First-principles data

the reaction (MeCp)* → cyclo[C(CH2)CHCHCHCH]* + H* on Rh(211) by optB88-vdW//rev-vdW-DF2 (remark: not checked against measurements) => reaction energy at infinite separation of the adsorbed species -0.26 eV
amorphous SiO2 with 4.1 OH per nm², surface Si atom (bonded to 3 O, and to F of the adsorbate; 1.7 Å below the adsorbate-free surface's top heavy atom) beside reacted F2 (split into F (on Si) and FHO (with OH from the slab, with no bond to the surface)), coverage 0.69 per nm² by r2SCAN on r2SCAN+rVV10 geometries (remark: one small patch, and a learned potential made the glass; the surface is metastable, as it has a lower form; other products may be lower) => atoms-in-molecules (AIM) charge on Si in the ground state 3.24 e, final-state Bader charge of Si, including the core-hole charge 3.54 e
F atom loss from gas-phase MoO2F⁻ to give MoO2⁻ by ωB97M-V//ωB97X-D3(BJ) (remark: not checked against measurements) => reaction energy for dissociation at 0 K 6.10 eV
zinc-blende GaP (space group F-43m), In on Ga's site, in the growth that favours it most, with chemical potentials relative to the elements of -0.76 eV for In and -1.05 eV for Ga by r2SCAN with HSE06 band edges (remark: not checked against measurements) => formation energy (charge 0, Fermi level at VBM) 0.23 eV, midgap formation energy 0.23 eV
[Si(C4H5O6)(OH)3] in aqueous solution, tetrahedral, singlet, ligand bound by 1 alcohol O, protonated at alcohol O and carboxyl O ×2; ligand, in any protonation state: L-tartrate by B3LYP-D4/C-PCM with no outer waters => highest normal-mode frequency (harmonic) 3813 cm-1
amorphous HfO2 surface with an OH density of 6.7 nm⁻², reaction O-H* + HfCpCl3 → O-Hf(C5H5)Cl2* + HCl (HfCpCl3 = trichloro(cyclopentadienyl)hafnium), 1.19 nm² cell by HSE06-D3(BJ)//r2SCAN+rVV10 (remark: r2SCAN+rVV10 missed its lab check on barriers; from a constrained structure, not a true saddle; one patch of a glass that a learned potential made) => activation energy E_a referenced to the adsorbed state 1.14 eV, transition-state level, with the zero of energy at the separated reactants -1.41 eV
O vacancy near the interface of amorphous SiO2 on monolayer MoS2, 2.5 Å into the amorphous SiO2 from interface 1, total charge 0, reaction: among the atoms of Si-Si + a free H atom, a step that breaks S-H and Si-Si and forms Si-O and Si-H by r2SCAN+rVV10 (remark: one path at one site in one model; the start was held apart, and is no minimum; may include a change elsewhere in the stack; not checked against measurements) => energy of the initial state relative to the neutral site alone and a free H atom -0.63 eV
HCl + bare wurtzite ZnO(10-10) system, coverage 0.75 per nm², reacted: split into Cl (on Zn) and H (on O), 1 Cl-H bond opened by HSE06-D3//r2SCAN+rVV10 (remark: not checked against measurements) => reactive adsorption energy relative to the gas-phase molecule (negative = exothermic) -2.24 eV
fluorinated beta-Ga2O3(010), 11.6 F/nm², reaction Ga* + 3 F* + 3 H(Me2amd)(g) → Ga vacancy + Ga(Me2amd)3(g) + 3 HF(g) (Me2amd = N,N'-dimethylacetamidinate) at a top Ga atom (originally bonded to 3 F and 2 O), 1.37 nm² cell by RPBE//r2SCAN+rVV10 (remark: r2SCAN+rVV10 missed its lab check on which materials etch; the surface is metastable, as it has a lower form) => overall reaction energy per atom removed 3.03 eV
surface reaction AlH(CH3)2Br* + TiBr3* → Ti(CH3)Br3* + AlH(CH3)Br* on the Al-terminated γ-TiAl(110) surface by harmonic transition-state theory on r2SCAN+rVV10//rev-vdW-DF2 (remark: the same calculation in rev-vdW-DF2 missed its lab check on barriers; the energy of spin polarization is rev-vdW-DF2's; the path may rise further; the barrier may be far too high, as the path may not begin at the reactant's lowest pose; only an estimate, as no saddle converged; the slab's lower magnetic state isn't used) => log10 of the reverse rate constant in s⁻¹ at 300 °C, per site at unit coverages 6.2
clean Ru(0001), O atom (in ClMoO2; bonded to Mo, and to Ru of the surface; one of 2 alike) of the adsorbed product of the step MoO2Cl2 → MoO2Cl* + Cl*, coverage 0.99 per nm² by r2SCAN on r2SCAN+rVV10 geometries (remark: the product may have lower forms) => atoms-in-molecules (AIM) charge on O in the ground state -0.89 e, final-state Bader charge of O, including the core-hole charge -0.64 e, extra electrons in the adsorbate's Bader volumes with the core hole relative to the ground state (overestimate of charge transfer) 0.84
Al(CH3)3 on Cu(111) by rev-vdW-DF2 (remark: this method missed its lab check) => adsorption energy, with more negative values meaning stronger binding -0.78 eV, formation energy referenced to solid Al and gas-phase CH4 and H2 1.23 eV
polar orthorhombic (Pca21) Hf0.5Zr0.5O2 with Sc on 6.25% of the cation sites and W on 3.12% of the cation sites, stress-free, one quasi-random Zr15Hf14Sc2WO64 cell, single domain, axis 1 the long one and 3 along the polarization as counted from fluorite by DFT (LDA) (remark: not checked against measurements) => C11 399 GPa, C22 397 GPa, C33 380 GPa, C23 133 GPa, C13 125 GPa, C12 161 GPa
EI fragmentation SnO + e⁻ → O⁺ + Sn + 2e⁻ in the gas phase by CCSD(T)//ωB97X-D3(BJ) (remark: not checked against measurements; a large triples correction; an atom's spin-orbit lowering may be too small) => E_th (thermochemical, 0 K) 18.98 eV
gas-phase reaction Si(OtBu)4 + H2S → Si(OtBu)3(SH) + tBuOH by ωB97M(2)//ωB97M-V (remark: not checked against measurements; the barrier from the reactants' complex may be much higher) => single-step enthalpy barrier at 298 K from separated reactants 171.3 kJ/mol
tetragonal Hf0.5Zr0.5O2:Ti (P42/nmc, Ti at 6.25% of cations), clamped to the polar phase's (111) plane at +2% biaxial strain, in its own lowest orientation, one quasi-random Hf15Zr15Ti2O64 cell by DFT (LDA) (remark: the same calculation in r2SCAN+rVV10 missed its lab check; the tetragonal cell is distorted, and is tetragonal only on average) => energy above the polar Pca2_1 film 12.6 meV per formula unit
Ni2Al3 (space group P-3m1, no. 164), silicon dopant on an aluminum site, the 2d Al site by r2SCAN + defect scattering theory (remark: not checked against measurements) => isotropic average of the dilute-limit defect resistivity per at.% 1.68 μΩ cm per at.%, specific residual resistivity along the a axis (dilute limit) 1.33 μΩ cm per at.%, out-of-plane (c-axis) residual resistivity per at.%, dilute limit 2.37 μΩ cm per at.%
Al3Zr (space group I4/mmm), W on Zr's site, D023 structure by LAK + defect scattering theory (remark: not checked against measurements) => isotropic average of the dilute-limit defect resistivity per at.% 15.6 μΩ cm per at.%
gaseous GaEt3, name: triethylgallium (TEGa) by binary-encounter-Bethe (BEB) theory on Hartree-Fock orbitals with an ωB97M-V threshold (remark: not checked against measurements) => electron-impact ionization rate constant (Maxwellian EEDF, T_e = 2 eV) 5.9e-16 m³/s, electron-impact ionization rate constant (Maxwellian EEDF, T_e = 3 eV) 4.3e-15 m³/s, electron-impact ionization rate constant (Maxwellian EEDF, T_e = 5 eV) 2.7e-14 m³/s, electron-impact ionization rate constant (Maxwellian EEDF, T_e = 10 eV) 1.4e-13 m³/s
asymmetric 61.9° grain boundary (1 -5 5)/(-7 -1 1) (Σ17) in CsCl-type IrAl by LAK + Landauer transport (remark: the same calculation in r2SCAN missed its lab check on pure metals' clean boundaries; may not be converged) => areal resistance 11.4 fΩ m², mean electron reflectance with the (1 -5 5) grain as the incident side 76.0 %, mean electron reflectance with the (-7 -1 1) grain as the incident side 76.9 %, Landauer conductance divided by cross-sectional area 0.06695 ×10¹⁵ S/m²
coherent epitaxial Ni film on Zn(0001) by DFT (PBEsol) (remark: the same calculation in r2SCAN+rVV10 missed its lab check on wetting) => energy per atom to add ML 1, referenced to strain-free bulk metal (negative if wetting) 0.57 eV, layer 2 addition energy per atom, relative to the equilibrium bulk metal 0.13 eV, layer 3 addition energy per atom, relative to the equilibrium bulk metal 0.07 eV, energy per unit area to cover the bare substrate with one monolayer taken from the bulk metal 1.55 J/m^2, energy released per atom on forming the first monolayer from free gas-phase atoms (positive if exothermic) 4.89 eV, overlayer-to-subsurface energy difference per atom, E_sub − E_surf, for the first ML capped by one substrate layer -0.77 eV
F on O's site in amorphous In-Ga oxide (In:Ga = 2:1), mean over 4 sites with 2 In + 1 Ga around the defect's anion, Fermi level at the conduction band minimum, against ½F2 and ½O2 by hybrid DFT (HSE06) (remark: a learned potential made the glass; not checked against measurements; some of its traps are shallow in r2SCAN, and may ionise in a larger cell) => E^f (q = -1) 1.26 eV
formation of the Sn(OH)⁺/OH⁻ ion pair in electron collisions with free Sn(OH)2 molecules by B2GP-PLYP-D3(BJ)//ωB97X-D3(BJ) (remark: not checked against measurements) => E_th (thermochemical, 0 K) 9.02 eV
amorphous In-Ga-Zn-O (In:Ga:Zn = 1:1:2), O atom (bonded to 2 In and 2 Zn at 1.94 to 2.24 Å), defect-free, quenched sample 5 by r2SCAN with semicore states (remark: such values missed their lab check; a learned potential made the glass) => ¹⁷O quadrupolar coupling constant C_Q 3.02 MHz